DFT results

| crystal | system | functional | remark | result |
|---|---|---|---|---|
| Ti-doped polar orthorhombic Hf<sub>0.75</sub>Zr<sub>0.25</sub>O<sub>2</sub> (Pca2₁) with Ti on 3.12% of cation sites | fully relaxed, single Hf<sub>23</sub>Zr<sub>8</sub>TiO<sub>64</sub> SQS | r2SCAN+rVV10 | - | effective number of nearest neighbors of Ti 6.1; mean Ti bond length 2.027 Å; effective number of nearest neighbors of Hf 6.8; mean Hf bond length 2.131 Å; effective number of nearest neighbors of Zr 6.8; mean Zr bond length 2.143 Å |
| a (110) superlattice of perovskite BaTiO3 and BaSnO3 | 2 and 2 cation planes in turn, stress-free, space group Pma2 | r2SCAN+rVV10 | not checked against measurements | effective number of neighbours coordinating titanium 5.2; maximum atomic displacement of Ti relative to its ideal position 0.17 Å; mean tin–ligand distance 2.059 Å; smallest nearest-neighbor distance around Sn 2.051 Å; effective number of neighbours coordinating tin 6; maximum atomic displacement of Sn relative to its ideal position 0.05 Å |